{"formula": "Rb2PtC2(10-10) [P-3m1]/Bi2SiO5(100) [Cmc21] heterostructure", "xc": "r2SCAN+rVV10 with HSE06 band edges", "valence offset (film less substrate) [eV]": 4.36, "conduction offset (film less substrate) [eV]": 2.11}
{"formula": "BaGeO3(001) [P212121]/TiO2(101) [I41/amd] heterostructure", "xc": "r2SCAN+rVV10 with HSE06 band edges", "valence offset (film less substrate) [eV]": 0.0520, "conduction offset (film less substrate) [eV]": 1.96}
{"formula": "GaS(0001) [P63/mmc]/In4Sn3O12(100) [P-1] heterostructure, fit 2", "xc": "r2SCAN+rVV10 with HSE06 band edges", "valence offset (film less substrate) [eV]": 1.47, "conduction offset (film less substrate) [eV]": 0.965}
{"formula": "CoO(100) [Fm-3m]/Ga2O3(100) [C2/m] heterostructure", "xc": "r2SCAN+rVV10 with HSE06 band edges", "valence offset (film less substrate) [eV]": 2.32, "conduction offset (film less substrate) [eV]": 1.76}